Relaxed structures from a DFT study of the etch step (*Ge)(*GeH)2Ge• + CCl4(g) → (*Ge)(*GeH)2GeCl + CCl3(g) (the dangling bond taking Cl from CCl4) on Ge(110), with one H on each top Ge atom

They can include metastable forms, forms that only their symmetry keeps from distorting, and reference structures, such as a clean host or a free molecule. Many lattices were held, and may come from another functional. Learned potentials proposed many of the starting structures, and made any amorphous part.

A slab (1 C, 4 Cl, 60 Ge and 23 H atoms, net moment 1 μB), relaxed in r2SCAN+rVV10 with the first 24 atoms held:
88
Lattice="11.9997 0 0 0 11.3135 0 0 0 27.5" pbc="T T F"
H 2 0.518 6
H 6 0.518 6
H 10 0.518 6
H 0 3.724 6
H 4 3.724 6
H 8 3.724 6
H 2 6.175 6
H 6 6.175 6
H 10 6.175 6
H 0 9.381 6
H 4 9.381 6
H 8 9.381 6
Ge 2 1.414 7.253
Ge 6 1.414 7.253
Ge 10 1.414 7.253
Ge 0 2.828 7.253
Ge 4 2.828 7.253
Ge 8 2.828 7.253
Ge 2 7.071 7.253
Ge 6 7.071 7.253
Ge 10 7.071 7.253
Ge 0 8.485 7.253
Ge 4 8.485 7.253
Ge 8 8.485 7.253
Ge 2.002 0.002 9.239
Ge 9.998 0.002 9.238
Ge 0 4.244 9.236
Ge 4.001 4.244 9.238
Ge 7.999 4.244 9.237
Ge 2 5.658 9.239
Ge 6 5.658 9.241
Ge 10 5.657 9.238
Ge 0.001 9.905 9.234
Ge 4 9.9 9.235
Ge 8 9.901 9.235
Ge 6 11.312 9.236
Ge 2.002 1.411 11.238
Ge 6.001 1.41 11.236
Ge 10 1.411 11.236
Ge 0.001 2.827 11.23
Ge 4.004 2.829 11.236
Ge 7.998 2.828 11.235
Ge 2.001 7.072 11.233
Ge 6.001 7.069 11.239
Ge 10.002 7.072 11.232
Ge 0.002 8.493 11.23
Ge 4.002 8.49 11.234
Ge 8.001 8.489 11.232
Ge 10 -0.001 13.235
Ge 0.002 4.236 13.23
Ge 4.004 4.244 13.23
Ge 8.002 4.247 13.227
Ge 1.996 5.655 13.228
Ge 6.002 5.663 13.246
Ge 10.008 5.658 13.228
Ge 0.002 9.897 13.235
Ge 4.003 9.894 13.238
Ge 8.002 9.894 13.236
Ge 2.004 11.311 13.236
Ge 6.003 11.312 13.251
Ge 2.009 1.426 15.215
Ge 6.012 1.432 15.222
Ge 10.008 1.428 15.212
Ge 0.009 2.811 15.21
Ge 4.011 2.81 15.219
Ge 8.009 2.814 15.214
Ge 1.996 7.074 15.208
Ge 5.999 7.092 15.228
Ge 9.999 7.078 15.209
Ge 3.988 8.465 15.216
Ge 8.006 8.472 15.217
Ge 11.998 8.464 15.21
H 2.004 0.52 16.472
H 10.008 0.523 16.469
H 0.006 3.72 16.464
H 3.998 3.725 16.469
H 8.018 3.727 16.465
H 1.993 6.166 16.463
H 6.002 6.175 16.477
H 10.005 6.167 16.462
H 3.95 9.374 16.465
H 8.033 9.384 16.465
H 11.998 9.37 16.467
Cl 5.83 11.124 17.885
Cl 5.987 8.38 18.869
C 5.504 10.032 19.294
Cl 3.775 10.066 19.659
Cl 6.431 10.582 20.694

A slab (1 C, 4 Cl, 60 Ge and 23 H atoms, net moment 1 μB), relaxed in r2SCAN+rVV10 with the first 24 atoms held:
88
Lattice="11.9997 0 0 0 11.3135 0 0 0 27.5" pbc="T T F"
H 2 0.518 6
H 6 0.518 6
H 10 0.518 6
H 0 3.724 6
H 4 3.724 6
H 8 3.724 6
H 2 6.175 6
H 6 6.175 6
H 10 6.175 6
H 0 9.381 6
H 4 9.381 6
H 8 9.381 6
Ge 2 1.414 7.253
Ge 6 1.414 7.253
Ge 10 1.414 7.253
Ge 0 2.828 7.253
Ge 4 2.828 7.253
Ge 8 2.828 7.253
Ge 2 7.071 7.253
Ge 6 7.071 7.253
Ge 10 7.071 7.253
Ge 0 8.485 7.253
Ge 4 8.485 7.253
Ge 8 8.485 7.253
Ge 2.001 0.002 9.239
Ge 9.999 0.002 9.239
Ge 0 4.244 9.237
Ge 4 4.245 9.237
Ge 8 4.245 9.236
Ge 1.999 5.657 9.239
Ge 6 5.657 9.24
Ge 10 5.658 9.239
Ge 0.001 9.903 9.236
Ge 4 9.901 9.234
Ge 8 9.9 9.235
Ge 6 11.312 9.236
Ge 2.001 1.411 11.239
Ge 6.001 1.412 11.234
Ge 10.001 1.41 11.238
Ge 0 2.829 11.232
Ge 4.002 2.829 11.235
Ge 8 2.829 11.235
Ge 2.002 7.069 11.235
Ge 6.001 7.069 11.237
Ge 10.002 7.07 11.235
Ge 0.003 8.49 11.233
Ge 4.002 8.488 11.23
Ge 8.001 8.488 11.232
Ge 0.001 4.235 13.234
Ge 4.005 4.243 13.232
Ge 8 4.248 13.227
Ge 1.996 5.654 13.233
Ge 6.001 5.665 13.245
Ge 10.007 5.659 13.236
Ge 0.003 9.895 13.237
Ge 4.001 9.891 13.233
Ge 8.002 9.893 13.234
Ge 2.005 11.311 13.236
Ge 6.002 11.309 13.248
Ge 10.001 11.31 13.236
Ge 2.01 1.422 15.218
Ge 6.012 1.43 15.217
Ge 10.008 1.424 15.216
Ge 0.01 2.809 15.215
Ge 4.012 2.807 15.223
Ge 8.009 2.812 15.217
Ge 1.995 7.074 15.213
Ge 5.996 7.093 15.228
Ge 9.997 7.083 15.217
Ge -0.001 8.466 15.216
Ge 3.986 8.467 15.213
Ge 8.002 8.476 15.22
H 2.007 0.516 16.474
H 10.002 0.522 16.476
H 0.008 3.717 16.47
H 4.006 3.724 16.472
H 8.012 3.724 16.469
H 1.993 6.166 16.468
H 5.999 6.171 16.473
H 10.001 6.173 16.472
H 0.005 9.373 16.472
H 3.947 9.385 16.455
H 8.023 9.395 16.463
Cl 5.78 11.121 17.915
Cl 5.908 8.354 18.825
C 5.415 9.995 19.282
Cl 3.676 10.024 19.6
Cl 6.3 10.505 20.721

A slab (1 C, 4 Cl, 60 Ge and 23 H atoms, net moment 1 μB), relaxed in r2SCAN+rVV10 with the first 24 atoms held:
88
Lattice="11.9997 0 0 0 11.3135 0 0 0 27.5" pbc="T T F"
H 2 0.518 6
H 6 0.518 6
H 10 0.518 6
H 0 3.724 6
H 4 3.724 6
H 8 3.724 6
H 2 6.175 6
H 6 6.175 6
H 10 6.175 6
H 0 9.381 6
H 4 9.381 6
H 8 9.381 6
Ge 2 1.414 7.253
Ge 6 1.414 7.253
Ge 10 1.414 7.253
Ge 0 2.828 7.253
Ge 4 2.828 7.253
Ge 8 2.828 7.253
Ge 2 7.071 7.253
Ge 6 7.071 7.253
Ge 10 7.071 7.253
Ge 0 8.485 7.253
Ge 4 8.485 7.253
Ge 8 8.485 7.253
Ge 2.001 0.001 9.238
Ge 9.999 0 9.238
Ge 0 4.243 9.236
Ge 4.001 4.244 9.236
Ge 8 4.244 9.236
Ge 2 5.656 9.237
Ge 6 5.658 9.239
Ge 10.001 5.657 9.238
Ge 0 9.903 9.235
Ge 3.999 9.9 9.236
Ge 8.002 9.9 9.238
Ge 6.001 11.309 9.234
Ge 2.002 1.406 11.238
Ge 6.001 1.408 11.229
Ge 10.001 1.406 11.238
Ge 0.001 2.822 11.228
Ge 4.001 2.826 11.23
Ge 8.001 2.826 11.23
Ge 1.999 7.069 11.231
Ge 6.001 7.071 11.236
Ge 10.004 7.07 11.232
Ge 0.002 8.49 11.231
Ge 4 8.486 11.232
Ge 8.002 8.486 11.236
Ge 0.003 4.228 13.227
Ge 4.001 4.25 13.219
Ge 8.002 4.252 13.218
Ge 1.994 5.653 13.224
Ge 6.001 5.669 13.241
Ge 10.011 5.653 13.225
Ge 0.001 9.888 13.241
Ge 3.994 9.88 13.246
Ge 2.002 11.306 13.238
Ge 6.001 11.285 13.216
Ge 10.002 11.307 13.239
Ge 8.009 9.881 13.252
Ge 6.002 1.484 15.131
Ge 2 1.415 15.222
Ge 10.005 1.42 15.22
Ge 0.004 2.81 15.215
Ge 3.977 2.831 15.206
Ge 8.025 2.833 15.205
Ge 2.001 7.062 15.21
Ge 6.001 7.087 15.233
Ge 10.004 7.062 15.211
Ge 0.003 8.45 15.215
Ge 3.989 8.459 15.23
Ge 8.014 8.457 15.237
H 2.011 0.517 16.482
H 9.993 0.523 16.481
H 0.004 3.719 16.469
H 4.018 3.719 16.474
H 7.984 3.721 16.473
H 1.993 6.148 16.461
H 6.001 6.146 16.464
H 10.014 6.146 16.461
H 0.005 9.354 16.473
H 3.94 9.373 16.471
H 8.055 9.356 16.491
Cl 5.997 0.237 16.951
Cl 5.723 8.099 18.858
C 5.219 9.645 19.387
Cl 3.538 9.923 19.475
Cl 6.202 10.433 20.534

A slab (1 C, 4 Cl, 60 Ge and 23 H atoms, net moment 1 μB), relaxed in r2SCAN+rVV10 with the first 24 atoms held:
88
Lattice="11.9997 0 0 0 11.3135 0 0 0 27.5" pbc="T T F"
H 2 0.518 6
H 6 0.518 6
H 10 0.518 6
H 0 3.724 6
H 4 3.724 6
H 8 3.724 6
H 2 6.175 6
H 6 6.175 6
H 10 6.175 6
H 0 9.381 6
H 4 9.381 6
H 8 9.381 6
Ge 2 1.414 7.253
Ge 6 1.414 7.253
Ge 10 1.414 7.253
Ge 0 2.828 7.253
Ge 4 2.828 7.253
Ge 8 2.828 7.253
Ge 2 7.071 7.253
Ge 6 7.071 7.253
Ge 10 7.071 7.253
Ge 0 8.485 7.253
Ge 4 8.485 7.253
Ge 8 8.485 7.253
Ge 2 0 9.238
Ge 9.999 0 9.238
Ge -0.001 4.242 9.237
Ge 3.999 4.245 9.234
Ge 8 4.246 9.233
Ge 1.998 5.657 9.238
Ge 5.999 5.657 9.239
Ge 10.001 5.657 9.238
Ge 0 9.902 9.236
Ge 3.998 9.9 9.236
Ge 8.002 9.899 9.238
Ge 6 11.308 9.233
Ge 1.999 1.406 11.238
Ge 6 1.412 11.226
Ge 10 1.406 11.238
Ge -0.001 2.823 11.23
Ge 3.998 2.827 11.227
Ge 8.002 2.827 11.227
Ge 1.998 7.067 11.233
Ge 6 7.071 11.234
Ge 10.003 7.068 11.235
Ge 0.001 8.489 11.232
Ge 3.998 8.486 11.232
Ge 8.002 8.486 11.236
Ge 0.002 4.227 13.231
Ge 4.002 4.252 13.216
Ge 8 4.253 13.216
Ge 1.992 5.653 13.229
Ge 6 5.672 13.242
Ge 10.01 5.653 13.231
Ge 0.001 9.889 13.241
Ge 3.992 9.881 13.244
Ge 2.001 11.308 13.239
Ge 6.001 11.285 13.211
Ge 10.001 11.308 13.239
Ge 8.009 9.881 13.251
Ge 6.003 1.486 15.125
Ge 2.001 1.417 15.223
Ge 10.006 1.42 15.221
Ge 0.004 2.811 15.219
Ge 3.979 2.833 15.202
Ge 8.027 2.833 15.201
Ge 1.997 7.063 15.214
Ge 5.997 7.089 15.234
Ge 10.002 7.065 15.217
Ge 0.001 8.454 15.217
Ge 3.985 8.461 15.229
Ge 8.01 8.459 15.238
H 2.016 0.521 16.486
H 9.994 0.523 16.482
H 0.003 3.717 16.475
H 4.03 3.72 16.47
H 7.975 3.72 16.47
H 1.99 6.15 16.465
H 5.996 6.15 16.467
H 10.013 6.152 16.468
H 0.006 9.356 16.476
H 3.936 9.377 16.468
H 8.05 9.362 16.49
Cl 5.999 0.242 16.948
Cl 5.75 8.152 18.833
C 5.288 9.705 19.376
Cl 3.615 10.025 19.477
Cl 6.303 10.466 20.512

A slab (1 C, 4 Cl, 60 Ge and 23 H atoms, net moment 1 μB), relaxed in r2SCAN+rVV10 with the first 24 atoms held:
88
Lattice="11.9997 0 0 0 11.3135 0 0 0 27.5" pbc="T T F"
H 2 0.518 6
H 6 0.518 6
H 10 0.518 6
H 0 3.724 6
H 4 3.724 6
H 8 3.724 6
H 2 6.175 6
H 6 6.175 6
H 10 6.175 6
H 0 9.381 6
H 4 9.381 6
H 8 9.381 6
Ge 2 1.414 7.253
Ge 6 1.414 7.253
Ge 10 1.414 7.253
Ge 0 2.828 7.253
Ge 4 2.828 7.253
Ge 8 2.828 7.253
Ge 2 7.071 7.253
Ge 6 7.071 7.253
Ge 10 7.071 7.253
Ge 0 8.485 7.253
Ge 4 8.485 7.253
Ge 8 8.485 7.253
Ge 2.002 0.002 9.238
Ge 10 0.002 9.238
Ge -0.001 4.245 9.235
Ge 3.999 4.247 9.235
Ge 7.999 4.246 9.235
Ge 1.998 5.659 9.239
Ge 5.999 5.659 9.241
Ge 10 5.658 9.238
Ge 0.001 9.903 9.236
Ge 4 9.9 9.236
Ge 8.002 9.901 9.234
Ge 6.001 11.31 9.235
Ge 2.001 1.412 11.237
Ge 6.001 1.416 11.231
Ge 10.001 1.412 11.236
Ge 0.001 2.829 11.229
Ge 4.001 2.832 11.234
Ge 8.001 2.831 11.234
Ge 2.001 7.072 11.234
Ge 6.002 7.071 11.238
Ge 10.002 7.071 11.233
Ge 0.001 8.492 11.235
Ge 4.002 8.489 11.234
Ge 8.003 8.489 11.23
Ge 2.005 0 13.236
Ge 10.002 0.002 13.236
Ge 0.001 4.236 13.23
Ge 4.005 4.25 13.229
Ge 8.001 4.25 13.227
Ge 1.994 5.656 13.231
Ge 6.003 5.671 13.249
Ge 10.008 5.661 13.234
Ge 0.003 9.898 13.239
Ge 4.001 9.893 13.236
Ge 8.006 9.893 13.233
Ge 6.004 11.307 13.238
Ge 2.009 1.429 15.215
Ge 6.012 1.442 15.197
Ge 10.011 1.428 15.217
Ge 0.009 2.817 15.214
Ge 4.009 2.816 15.218
Ge 8.013 2.817 15.218
Ge 1.996 7.075 15.211
Ge 6.001 7.099 15.233
Ge 9.999 7.081 15.215
Ge -0.001 8.465 15.215
Ge 3.986 8.469 15.217
Ge 8.008 8.479 15.219
H 2.012 0.528 16.475
H 10.011 0.526 16.475
H 0.01 3.723 16.471
H 4.011 3.725 16.472
H 8.009 3.729 16.47
H 2 6.17 16.469
H 6.005 6.181 16.481
H 10.002 6.172 16.47
H 0.001 9.37 16.473
H 3.941 9.382 16.462
H 8.037 9.402 16.46
Cl 5.797 11.187 17.778
Cl 6.035 8.461 18.82
C 5.47 10.095 19.204
Cl 3.73 10.063 19.51
Cl 6.324 10.713 20.618

A slab (1 C, 4 Cl, 60 Ge and 23 H atoms, net moment 1 μB), relaxed in r2SCAN+rVV10 with the first 24 atoms held:
88
Lattice="11.9997 0 0 0 11.3135 0 0 0 27.5" pbc="T T F"
H 2 0.518 6
H 6 0.518 6
H 10 0.518 6
H 0 3.724 6
H 4 3.724 6
H 8 3.724 6
H 2 6.175 6
H 6 6.175 6
H 10 6.175 6
H 0 9.381 6
H 4 9.381 6
H 8 9.381 6
Ge 2 1.414 7.253
Ge 6 1.414 7.253
Ge 10 1.414 7.253
Ge 0 2.828 7.253
Ge 4 2.828 7.253
Ge 8 2.828 7.253
Ge 2 7.071 7.253
Ge 6 7.071 7.253
Ge 10 7.071 7.253
Ge 0 8.485 7.253
Ge 4 8.485 7.253
Ge 8 8.485 7.253
Ge 2 0.002 9.236
Ge 6 0.001 9.237
Ge 9.999 0.003 9.239
Ge -0.001 4.246 9.236
Ge 4 4.246 9.235
Ge 7.999 4.246 9.235
Ge 1.999 5.659 9.239
Ge 6 5.659 9.24
Ge 9.999 5.659 9.239
Ge -0.001 9.903 9.236
Ge 4 9.902 9.235
Ge 8 9.902 9.235
Ge 2 1.415 11.228
Ge 6.001 1.42 11.233
Ge 10.003 1.415 11.237
Ge 0.002 2.837 11.233
Ge 4 2.833 11.234
Ge 8.003 2.834 11.235
Ge 2.002 7.074 11.235
Ge 6.002 7.071 11.237
Ge 10.001 7.073 11.234
Ge 0.001 8.492 11.234
Ge 4.002 8.491 11.232
Ge 8.001 8.491 11.233
Ge 2.003 0.004 13.223
Ge 6.004 0.007 13.245
Ge 10.003 0.005 13.237
Ge 0.004 4.246 13.236
Ge 4.001 4.243 13.233
Ge 8.003 4.25 13.23
Ge 2 5.666 13.238
Ge 6 5.66 13.24
Ge 10.008 5.667 13.238
Ge 0.003 9.901 13.235
Ge 4.003 9.903 13.23
Ge 8.003 9.902 13.233
Ge 2.002 1.423 15.203
Ge 6.008 1.423 15.227
Ge 10.006 1.435 15.215
Ge 0.009 2.816 15.213
Ge 4.007 2.804 15.219
Ge 8 2.813 15.217
Ge 2.007 7.092 15.219
Ge 6.002 7.092 15.217
Ge 10.006 7.092 15.219
Ge 0.007 8.48 15.219
Ge 4.004 8.483 15.215
Ge 8.004 8.478 15.214
H 1.975 0.484 16.43
H 10.01 0.531 16.473
H 0.014 3.72 16.472
H 3.997 3.717 16.471
H 8.005 3.729 16.467
H 2.007 6.183 16.474
H 6 6.187 16.474
H 10.006 6.184 16.474
H 0.011 9.387 16.476
H 4.004 9.399 16.464
H 7.999 9.393 16.464
Cl 4.507 0.752 18.234
Cl 2.108 2.133 19.091
Cl 2.209 10.556 19.155
C 3.149 0.727 19.386
Cl 3.77 0.785 21.041

A slab (1 C, 4 Cl, 60 Ge and 23 H atoms, net moment 1 μB), relaxed in r2SCAN+rVV10 with the first 24 atoms held:
88
Lattice="11.9997 0 0 0 11.3135 0 0 0 27.5" pbc="T T F"
H 2 0.518 6
H 6 0.518 6
H 10 0.518 6
H 0 3.724 6
H 4 3.724 6
H 8 3.724 6
H 2 6.175 6
H 6 6.175 6
H 10 6.175 6
H 0 9.381 6
H 4 9.381 6
H 8 9.381 6
Ge 2 1.414 7.253
Ge 6 1.414 7.253
Ge 10 1.414 7.253
Ge 0 2.828 7.253
Ge 4 2.828 7.253
Ge 8 2.828 7.253
Ge 2 7.071 7.253
Ge 6 7.071 7.253
Ge 10 7.071 7.253
Ge 0 8.485 7.253
Ge 4 8.485 7.253
Ge 8 8.485 7.253
Ge 2.002 0.002 9.238
Ge 9.999 0.002 9.239
Ge 0 4.244 9.236
Ge 4.001 4.245 9.236
Ge 8 4.245 9.236
Ge 1.999 5.659 9.239
Ge 6 5.658 9.241
Ge 10.001 5.658 9.239
Ge 0.001 9.903 9.236
Ge 4.001 9.901 9.235
Ge 8.001 9.901 9.235
Ge 6.001 11.312 9.236
Ge 2.001 1.41 11.238
Ge 6 1.412 11.237
Ge 10 1.409 11.24
Ge 4.002 2.829 11.234
Ge 8 2.829 11.235
Ge 11.999 2.826 11.229
Ge 2.001 7.074 11.232
Ge 6.001 7.072 11.236
Ge 10.002 7.074 11.233
Ge 0.002 8.494 11.235
Ge 4.002 8.491 11.233
Ge 8.001 8.491 11.233
Ge 11.998 4.233 13.229
Ge 4.003 4.252 13.223
Ge 8 4.256 13.222
Ge 1.991 5.653 13.225
Ge 6 5.672 13.245
Ge 10.008 5.664 13.234
Ge 0.002 9.896 13.243
Ge 3.999 9.89 13.241
Ge 8.001 9.893 13.239
Ge 2.004 11.312 13.238
Ge 9.999 11.312 13.242
Ge 6.001 11.308 13.251
Ge 2.01 1.427 15.217
Ge 10.006 1.43 15.22
Ge 6.012 1.453 15.204
Ge 0.009 2.814 15.215
Ge 4.006 2.82 15.213
Ge 8.013 2.827 15.214
Ge 1.993 7.065 15.208
Ge 5.996 7.095 15.232
Ge 9.997 7.082 15.218
Ge 0.001 8.461 15.218
Ge 3.98 8.459 15.216
Ge 8.002 8.475 15.225
H 2.019 0.528 16.478
H 9.988 0.537 16.486
H 0.008 3.723 16.47
H 4.001 3.729 16.467
H 8.013 3.738 16.467
H 1.992 6.154 16.461
H 5.998 6.172 16.478
H 9.999 6.167 16.468
H 0.013 9.365 16.476
H 3.923 9.363 16.464
H 8.024 9.393 16.47
Cl 5.684 11.173 17.791
Cl 5.824 8.455 18.861
C 5.268 10.102 19.204
Cl 3.515 10.105 19.428
Cl 6.07 10.717 20.649

A slab (1 C, 4 Cl, 60 Ge and 23 H atoms, net moment 1 μB), relaxed in r2SCAN+rVV10 with the first 24 atoms held:
88
Lattice="11.9997 0 0 0 11.3135 0 0 0 27.5" pbc="T T F"
H 2 0.518 6
H 6 0.518 6
H 10 0.518 6
H 0 3.724 6
H 4 3.724 6
H 8 3.724 6
H 2 6.175 6
H 6 6.175 6
H 10 6.175 6
H 0 9.381 6
H 4 9.381 6
H 8 9.381 6
Ge 2 1.414 7.253
Ge 6 1.414 7.253
Ge 10 1.414 7.253
Ge 0 2.828 7.253
Ge 4 2.828 7.253
Ge 8 2.828 7.253
Ge 2 7.071 7.253
Ge 6 7.071 7.253
Ge 10 7.071 7.253
Ge 0 8.485 7.253
Ge 4 8.485 7.253
Ge 8 8.485 7.253
Ge 2.001 0.003 9.238
Ge 6 0.002 9.238
Ge 9.998 0.002 9.239
Ge 3.999 4.243 9.24
Ge 7.998 4.243 9.238
Ge 11.997 4.245 9.236
Ge 1.998 5.658 9.24
Ge 5.999 5.656 9.24
Ge 9.998 5.658 9.24
Ge 0 9.903 9.235
Ge 4.001 9.902 9.229
Ge 7.999 9.9 9.236
Ge 1.999 1.414 11.236
Ge 6.001 1.414 11.24
Ge 10.001 1.411 11.238
Ge -0.001 2.833 11.232
Ge 4.001 2.831 11.243
Ge 8 2.83 11.239
Ge 2.002 7.071 11.236
Ge 6.002 7.065 11.239
Ge 10.001 7.071 11.236
Ge 0.002 8.491 11.232
Ge 4.004 8.487 11.219
Ge 8 8.489 11.237
Ge 2.006 -0.001 13.23
Ge 10 0 13.237
Ge 0.003 4.242 13.235
Ge 3.999 4.239 13.245
Ge 8.003 4.239 13.239
Ge 1.997 5.664 13.241
Ge 6.001 5.651 13.245
Ge 10.005 5.663 13.24
Ge 0.003 9.899 13.233
Ge 4.006 9.9 13.206
Ge 7.997 9.9 13.238
Ge 6.001 0.008 13.259
Ge 2.007 1.418 15.214
Ge 10.006 1.428 15.214
Ge 0.01 2.809 15.209
Ge 4.012 2.794 15.231
Ge 7.996 2.798 15.227
Ge 2.001 7.094 15.22
Ge 5.994 7.091 15.216
Ge 9.998 7.091 15.22
Ge -0.001 8.478 15.217
Ge 3.998 8.479 15.179
Ge 7.995 8.477 15.22
Ge 6.004 1.399 15.265
H 4.001 9.434 16.388
H 1.991 0.505 16.464
H 10.02 0.52 16.469
H 0.012 3.714 16.467
H 3.987 3.711 16.48
H 8.018 3.718 16.473
H 2.013 6.194 16.481
H 5.981 6.191 16.477
H 10.005 6.183 16.476
H 7.988 9.389 16.472
H 11.996 9.393 16.47
Cl 4.765 11.088 18.492
Cl 2.269 9.646 18.805
Cl 4.79 8.25 19.073
C 3.943 9.78 19.372
Cl 3.956 10.131 21.105
